{"compound": "the aqueous cleavage of the Si-N bond of SiH(OH)2-NHSiH3 (a cluster model of silicon nitride) by F⁻", "system": "3 further explicit waters, etchant at 1 mol/L, an alternative to the lowest path found, associative path", "method": "DLPNO-CCSD(T)/CBS//B3LYP-D4 plus ωB97M-V/SMD solvation", "remark": "this method missed its lab check; ωB97M-V's Si-N barriers are far below those from measured etch rates", "Gibbs free energy barrier at 25 °C (largest rise from the reactants or any preceding minimum) [kJ/mol]": 71.5}
{"compound": "Si–O scission (cluster: Si(OSiH3)(CH3)2-OSiH3, model for: low-k SiCOH, etchant: aq. HF with H3O⁺)", "system": "3 further explicit waters, etchant at 1 mol/L, its parts already together, direct path with no adduct", "method": "ωB97M-V/SMD//B3LYP-D4", "remark": "this method missed its lab check", "Gibbs free energy barrier at 25 °C (largest rise from the reactants or any preceding minimum) [kJ/mol]": 77.9, "per-bond log10 TST rate (rate in s⁻¹) for 1 M preassociated etchant at T = 25 °C": -0.9}
{"compound": "aqueous cleavage of the Si-O bond of Si-OH at a corner of the cube Si8O12, whose other corners bear H (a cluster model of SiO2) by HF with H3O⁺", "system": "3 further explicit waters, etchant at 1 mol/L, its parts already together, an alternative to the lowest path found, associative path", "method": "ωB97M-V/SMD//B3LYP-D4", "remark": "this method missed its lab check", "Gibbs free energy barrier at 25 °C (largest rise from the reactants or any preceding minimum) [kJ/mol]": 83.1}
{"compound": "the aqueous cleavage of the In-O bond of In(OH)2(H2O)-OZn(OH)(H2O)2 (a cluster model of an oxide of In, Ga, Zn or Sn, such as IGZO or ITO) by oxalic acid", "system": "3 further explicit waters, etchant at 1 mol/L, an alternative to the lowest path found, a path on which the metal first binds the new group", "method": "r²SCAN-D4/SMD//B3LYP-D4", "remark": "this method missed its lab check; the metal has fewer neighbors than in many solids, so may react far more easily than its film; the metal may hold too few waters; ωB97M-V's barriers on metals are below measured ones; forms with a further bridge, which can be much lower, were left out", "Gibbs free energy barrier at 25 °C (largest rise from the reactants or any preceding minimum) [kJ/mol]": 44.8}
{"compound": "SiH(GeH3)F-H + CH3CO3H reaction in water (Si-H bond oxidation, SiGe cluster model)", "system": "3 further explicit waters, etchant at 1 mol/L, multistep oxidation", "method": "ωB97M-V/C-PCM//B3LYP-D4", "remark": "this method missed its lab check", "Gibbs free energy barrier at 25 °C (largest rise from the reactants or any preceding minimum) [kJ/mol]": 97.1, "base-10 logarithm of the per-bond Eyring rate in s⁻¹ at 25 °C and an etchant concentration of 1 mol L⁻¹": -4.2}
{"compound": "the aqueous cleavage of the Si-N bond of Si(NHSiH3)(OSiH3)(OH)-NHSiH3 (a cluster model of silicon oxynitride) by H3PO4", "system": "3 further explicit waters, etchant at 1 mol/L, associative path", "method": "r²SCAN-D4/SMD//B3LYP-D4", "remark": "this method missed its lab check; ωB97M-V's Si-N barriers are far below those from measured etch rates", "Gibbs free energy barrier at 25 °C (largest rise from the reactants or any preceding minimum) [kJ/mol]": 43.6, "base-10 logarithm of the per-bond Eyring rate in s⁻¹ at 25 °C and an etchant concentration of 1 mol L⁻¹": 5.2}
{"compound": "aqueous cleavage of the Si-O bond of Si(OH)3-OSiH3 (a cluster model of SiO2) by water (helped by acetic acid)", "system": "3 further explicit waters, etchant at 1 mol/L, associative path", "method": "ωB97M-V/SMD//B3LYP-D4", "remark": "this method missed its lab check", "Gibbs free energy barrier at 25 °C (largest rise from the reactants or any preceding minimum) [kJ/mol]": 78.3, "base-10 logarithm of the per-bond Eyring rate in s⁻¹ at 25 °C and an etchant concentration of 1 mol L⁻¹": -0.9, "log_10 of the per-bond second-order Eyring rate constant (M⁻¹ s⁻¹) at 25 °C in the dilute limit": -0.9}
{"compound": "the aqueous cleavage of the Si-Si bond of Si(BH3⁻)(SiH3)(OH)-SiH3 (a cluster model of silicon with boron) by HF", "system": "3 further explicit waters, etchant at 1 mol/L, direct path with no adduct", "method": "r²SCAN-D4/SMD//B3LYP-D4", "remark": "this method missed its lab check", "Gibbs free energy barrier at 25 °C (largest rise from the reactants or any preceding minimum) [kJ/mol]": 99.4, "base-10 logarithm of the per-bond Eyring rate in s⁻¹ at 25 °C and an etchant concentration of 1 mol L⁻¹": -4.6}